With DFT (r2SCAN), we obtain for monoclinic Tl$_2$CuF$_8$ (#12) an atomic volume of 13 Å^3/atom.
With r2SCAN+rVV10, we obtain for monoclinic Cs$_3$VO$_3$Se (#11) a bulk modulus B of 26 GPa.
Calculations on tetragonal Pr$_5$Ga$_3$ (#130) with DFT (r2SCAN) yield an electronic density of states at the Fermi level N(E$_F$) of 0.75 per eV per atom.
Calculations on cubic Fr$_2$PbCl$_6$ (#225) with r2SCAN+rVV10 yield a ⟨V$_{Bader}$⟩(Fr) of 40.3 Å3, a ⟨V$_{Bader}$⟩(Pb) of 16.2 Å3 and a ⟨V$_{Bader}$⟩(Cl) of 31.8 Å3.